Simulation summary

a-Si₃N₄ slab terminated by NH₂ (4.3 nm⁻²) and NH (4.3 nm⁻²), reaction [C2H3O2]* + Ru(acac)3 → acac* + [C2H3O2]Ru(acac)2 (Ru(acac)3 = tris(acetylacetonato)ruthenium) at a full inhibitor layer of acetic acid (bound by AcOH + NH2* → C2H3O2* + NH3; 4.3 per nm²), slab cell with a surface area of 1.16 nm²; rev-vdW-DF2//r2SCAN+rVV10 (remark: not checked against measurements; crowded by its periodic images; from a constrained structure, not a true saddle; its edge-sharing tetrahedra may be unusually reactive; one patch of a glass that a learned potential made; the slab has a lower form); activation energy Ea referenced to the adsorbed state: 4.24 eV
amorphous HfO₂ with 6.7 OH per 100 Å² of surface, reaction HfCl4 → HfCl3* + Cl* at a full inhibitor layer of butylphosphonic acid (bound by BuPO3H2 + OH* → PC4H10O3* + H2O; 3.3 per nm²), less one molecule per cell,, A = 1.19 nm², P = 10 Pa; transition-state theory on optB88-vdW//r2SCAN+rVV10 (remark: not checked against measurements; an unconfirmed saddle; one patch of a glass that a learned potential made; with estimated vibrations); base-10 logarithm of the unimolecular rate constant from the adsorbed state in s⁻¹ at 250 °C: 9.7
splitting of RhCl(PF₃)₂* into RhCl(PF₃)* and PF₃* on the (111) face of rhodium with preadsorbed silicon at 10.2 × 10¹⁴ cm⁻², lateral cell area: 1.57 nm²; harmonic transition-state theory on rev-vdW-DF2 (remark: this method missed its lab check on clean surfaces' barriers; the surface itself rearranges; only an estimate, as no saddle converged; may be too fast, as any rise to the separated fragments isn't counted); log10 of the reaction probability per gas-surface collision at 300 °C: 0.0
C_O substitution in the Ru(0001)/amorphous SiO₂/Ru(0001) sandwich containing 1.1 extra O per nm², distance to the outermost electrode plane 1.1 Å, interface 1, neighbours: 1 Ru, 1 Si, sheet density 10.5×10¹³ cm⁻²; r²SCAN (remark: one site in one model; the defect moves or rebonds away from this site; only its sign was checked against measurements); electron injection barrier shift (positive = EWF increase): -0.12 eV
InGaZnO4 [P2/m], S on O's site, Ga and Zn ordered in rows, charge +1, spin 1/2, on the O site with 2 Ga and 2 Zn at a mean 2.03 Å, about Cs symmetry, nucleus: O with 2 Ga at 1.89 Å and 1 Zn at 2.02 Å, 2.92 Å from the atom with the most spin; HSE06 (remark: this charge is never the stable one); p-orbital spin population in the atom's PAW sphere: 0.032 electrons
short-circuited SrRuO₃/PbTiO₃/SrRuO₃ (001) capacitor with a tetragonal P4mm film and RuO₂-terminated electrodes, film: 21 cation layers, termination: PbO, electrodes: SrRuO₃ (cubic perovskite) strained to the film, model: abrupt single-domain; r2SCAN+rVV10 (remark: this method missed its lab check; carriers spilled into the film in r2SCAN+rVV10, so barriers and fields reflect a pinned band edge, not the interface; includes any change in the interface's bonding); electron barrier change ΔΦn upon polarization switching (away from the electrode minus toward it): 1.41 eV; change in electron Schottky barrier height on polarization reversal, scaled to a thick film (P away from minus toward the electrode): 1.77 eV; effective interfacial screening length: 0.085 Å
the gas-phase reaction Hf(MeCp)2(CH3)2 + SiH3OH → Hf(OSiH3)(MeCp)2(CH3) + CH4, second reactant: a molecular model of a lone silanol, in its smallest model; surface modeled: silica; ωB97M-V//ωB97X-D3(BJ) (remark: not checked against measurements); singlet TS enthalpy relative to isolated reactants (T = 298 K): 10.9 kJ mol⁻¹
reaction MoH2Cp2(g) + 4 H2(g) → Mo(s) + 5 C2H4(g); rev-vdW-DF2 (remark: this method missed its lab check, putting depositions too far uphill); electronic energy of reaction: -0.02 eV; ΔG at 200 °C with each gas at 1 bar: -0.22 eV; ΔG at 300 °C with each gas at 1 bar: -0.40 eV; ΔG at 400 °C with each gas at 1 bar: -0.56 eV
Ge4Se3S [P-1], C on S's site, an ordered alloy; DD-RSH-CAM (remark: a further charge may be stable); most positive stable charge: 0.00 e; lowest stable charge state: -2 e
CaIn [No. 139], r2SCAN lattice parameters and atomic positions; HSE06; ballistic-limit conductance per cross-sectional area, current crossing the (001) plane: 0.499 ×10¹⁵ S/m²; ballistic-limit conductance per cross-sectional area, current crossing the (100) plane: 0.232 ×10¹⁵ S/m²; ballistic-limit conductance per cross-sectional area, current crossing the (110) plane: 0.247 ×10¹⁵ S/m²; ballistic-limit conductance per cross-sectional area, current crossing the (101) plane: 0.419 ×10¹⁵ S/m²; ballistic-limit conductance per cross-sectional area, current crossing the (111) plane: 0.383 ×10¹⁵ S/m²
α-Al₂O₃, antimony-on-aluminum substitution, 1E20 defects/cc, defect charge +2, free-carrier scattering off; r2SCAN + T-matrix and Boltzmann transport (remark: this method missed its lab check on dopants that give free carriers); average phonon-defect relaxation rate 1/τ at 2 THz, mass mismatch only: 1.2 ns⁻¹; average phonon-defect relaxation rate 1/τ at 3 THz, mass mismatch only: 11 ns⁻¹; average phonon-defect relaxation rate 1/τ at 4 THz, mass mismatch only: 100 ns⁻¹; average phonon-defect relaxation rate 1/τ at 6 THz, mass mismatch only: 150 ns⁻¹; average phonon-defect relaxation rate 1/τ at 8 THz, mass mismatch only: 78 ns⁻¹; average phonon-defect relaxation rate 1/τ at 12 THz, mass mismatch only: 43 ns⁻¹
AlN(0001) fully covered by NH₂ and NH₃ in a 3:1 ratio, one per top Al site, reaction N-H* + Ru(cymene)(chd) → N-Ru(chd)(cymene·H)* (Ru(cymene)(chd) = (1,3-cyclohexadiene)(p-cymene)ruthenium), A = 1.00 nm², P = 10 Pa; transition-state theory on HSE06-D3(BJ)//r2SCAN+rVV10 (remark: r2SCAN+rVV10 missed its lab check on sticking probabilities; a lower path may exist; crowded by its periodic images; the polar slab has an unscreened field; with estimated vibrations); base-10 logarithm of the unimolecular rate constant from the adsorbed state in s⁻¹ at 250 °C: -14.7
Ga-Zn-O in the amorphous phase (Ga:Zn at. ratio 1:1), 10 non-hydroxyl O atoms (those within 4 Å of the defect) at interstitial H (charge +1; as a hydroxyl; nearest metals Zn at 2.3 Å, Zn at 2.4 Å, Zn at 2.5 Å, Zn at 2.8 Å and Zn at 3.2 Å); r²SCAN (remark: not checked against measurements; a learned potential made the glass; without the cell's charged background, about 0.2 eV higher per unit of positive charge); average defect-induced change in the initial-state O 1s binding energy of the same atoms: 0.18 eV
O vacancy in the interfacial region of orthorhombic Hf₀.₅Zr₀.₅O₂(100) on amorphous SiO₂, 1.8 Å from interface 1 on the o-Hf₀.₅Zr₀.₅O₂ side, site with 2 Hf and 1 Zr neighbours; HSE06 (remark: one site in one model; one charge is only metastable; the defect moves or rebonds away from this site; this method missed its lab check; includes rebonding); vertical level above valence band of orthorhombic Hf0.5Zr0.5O2 (charge +1 to +2): 3.09 eV; ΔQ (+2/+1): 9.2 amu^½ Å
w-AlN:La with La at 4.17% of cation sites, fully relaxed, one Al₄₆La₂N₄₈ SQS, lowest unconstrained polarization switching pathway found for 48 f.u.; PBEsol (remark: not checked against measurements); polarization reversal barrier: 79.4 meV per formula unit
SrPdAs [No. 194], r2SCAN lattice parameters and atomic positions; LAK; mean Fermi velocity vF: 8.14 ×10⁵ m/s
low quartz (SiO₂), boron interstitial, charge -1, atom: O with 1 B at 1.31 Å and 1 Si at 1.78 Å, part of the defect; PBEsol ΔSCF on r2SCAN geometries (remark: such values missed their lab check); O 1s XPS chemical shift relative to the defect-free host: -2.22 eV
Re on Zr's site in free-standing monolayer 1T-ZrS2; dielectric-dependent range-separated hybrid r2SCAN (remark: such values missed their lab check); (+1/0) donor level above the valence band: 0.61 eV; (+1/0) donor level below the conduction band: 2.25 eV; ε(+1/0) vs. vacuum: -6.89 eV; (0/−1) acceptor level above the valence band: 2.27 eV; (0/−1) acceptor level below the conduction band: 0.59 eV; ε(0/-1) vs. vacuum: -5.24 eV
reaction 7/4 CoSi2(s) + SiH3N(CH3)2(g) → 1/4 Si3N4(s) + 7/4 CoSi(s) + 2 SiC(s) + 9/2 H2(g); r2SCAN+rVV10//rev-vdW-DF2 (remark: not checked against measurements); electronic energy of reaction: -1.90 eV; ΔG at 200 °C with each gas at 1 bar: -4.12 eV; ΔG at 300 °C with each gas at 1 bar: -4.44 eV; ΔG at 400 °C with each gas at 1 bar: -4.76 eV
anatase cell of 12 TiO₂ units in which zinc replaces 1 of the titanium atoms and 1 oxygen atom is missing, lowest-energy configuration found, zero stress, space group Cm, ideal anatase axes with a ≤ b; PBEsol on r2SCAN+rVV10 geometries (remark: this method missed its lab check); high-frequency dielectric constant along a: 6.38; ε∞ along b: 5.90; c-axis electronic dielectric constant: 5.90
gaseous Ti(SiMe3)Cl3, name: trichloro(trimethylsilyl)titanium; ωB97X-D3(BJ); Hirshfeld atomic charge of Ti: 0.33 e; Hirshfeld charge on the trimethylsilyl ligand: 0.11 e; Hirshfeld charge on each Cl atom: -0.14 e
amorphous In-Ga oxide (In:Ga = 2:1), O atom (bonded to 2 In and 2 Ga; 3.90 Å from the defect) at interstitial H (charge +1; as a hydroxyl; nearest metals In at 2.5 Å, In at 2.6 Å, Ga at 2.6 Å, In at 2.6 Å and In at 2.7 Å); r²SCAN (remark: not checked against measurements; a learned potential made the glass; without the cell's charged background, about 0.2 eV higher per unit of positive charge; with the core hole its sign may differ); O 1s binding energy shift without final-state effects, relative to the O average in the defect-free film: 0.33 eV; initial-state O 1s core-level binding energy shift relative to the same atom in the defect-free structure: 0.21 eV
monoclinic (P21/c) ZrO2 with Ga on 3.12% of the cation sites, Sc on 3.12% of the cation sites and compensating vacancies on 1.56% of the O sites, stress-free, one quasi-random Zr30GaScO63 cell; r2SCAN+rVV10 (remark: not checked against measurements); relative energy (polar Pca2_1 phase = 0): -31.5 meV per formula unit
regular Si-Si bond near the SiO₂/Si₀.₅Ge₀.₅(001) interface with Si₀.₅Ge₀.₅ strained to Si, 1.6 Å into the Si0.5Ge0.5 from interface 1, total charge +1, reaction: Si-H-Si → Si-Si + H on a nearby anion; HISS (remark: one path at one site in one model; the products have a lower arrangement; not checked against measurements); reverse barrier: 1.13 eV; reaction energy, ΔE: 0.64 eV
FeAl [No. 221], glide on (112) with slip vector 1/2[111̄]; PBEsol on r2SCAN geometries (remark: not checked against measurements); γ_usf with in-plane atomic positions held fixed and relaxation along the plane normal: 1176 mJ/m²; generalised stacking fault energy at complete slip, with relaxation restricted to the normal direction: 564 mJ/m²
HCHO(ads) on Ru(0001) with an initial EtCp coverage of 1.9 per nm², lateral cell area: 1.59 nm²; rev-vdW-DF2; shortest C–Ru bond length between adsorbate and surface: 2.14 Å; shortest O–Ru bond length between adsorbate and surface: 2.15 Å; maximum C–H bond distance in the adsorbate: 1.11 Å; carbon–oxygen bond length in the adsorbate: 1.42 Å
bare InAs(111)B-(2×2), reaction H2S(g) → SH* + H* (dissociative adsorption) at two atoms of one trimer (bare As and bare As), lateral cell area of 1.92 nm²; r2SCAN+rVV10 (remark: not checked against measurements; other bonds change too); reaction energy with the separated reactants as the zero of energy, to the product: 1.11 eV
bare (101) surface of anatase TiO₂, surface Ti atom (bonded to 5 O, and to O of the adsorbate; 0.5 Å below the adsorbate-free surface's top heavy atom) beside the adsorbed product of the step MoO2Cl* → MoO2* + Cl* (earlier: MoO2Cl2 dissociates at its bond to Cl), θ = 0.86 nm⁻²; r2SCAN on r2SCAN+rVV10 geometries (remark: the product may have lower forms); atoms-in-molecules (AIM) charge on Ti in the ground state: 2.31 e; Bader charge on Ti in the core-hole state, including the charge of the hole: 2.11 e
amorphous In-Ga oxide (In:Ga = 1:5), Ga atom (bonded to 4 O; 2.92 Å from the defect) at an O vacancy holding one H (charge +1; as H on metal; the missing O was bonded to 3 Ga; nearest metals Ga at 2.0 Å, Ga at 2.2 Å, Ga at 2.7 Å, Ga at 3.0 Å and Ga at 3.3 Å); HSE06 on r2SCAN geometries (remark: such values missed their lab check; a learned potential made the glass; includes a lasting rearrangement of the glass); gallium-71 quadrupolar coupling C_Q: 15.7 MHz
a free-standing (101) film of 8 cation layers cut from polar orthorhombic (Pca21) ZrO2, polar axis c, with 3 H2O taken up on each face per 37 Å² cell; r2SCAN+rVV10 (remark: not checked against measurements; it may have no barrier to the lower form; only metastable); cation Bader charge averaged over cation layer 7 (layer 1 at the positive polar face): 2.69 e; cation Bader charge averaged over cation layer 8 (layer 1 at the positive polar face): 2.70 e
electron-impact cracking of C₆F₁₂O gas to (CF₃)₂CFCO⁺ + C₂F₅ + 2e⁻, parent molecule: perfluoro(2-methyl-3-pentanone); PBE0-D3(BJ)//ωB97X-D3(BJ); thermochemical reaction threshold ΔE(0 K): 11.62 eV
bare Ir(111), C atom (bonded to 3 H and C; C-C 1.50 Å) of intact adsorbed acetylacetone (enol), coverage 0.98 per nm²; PBEsol ΔSCF on r2SCAN+rVV10 geometries (remark: not checked against measurements); core-level C 1s binding-energy shift (relative to C bonded to 3 H and C in gaseous Hacac, 1.49 Å from its heavy neighbour, after adding the adsorbate-free surface's work function): -1.24 eV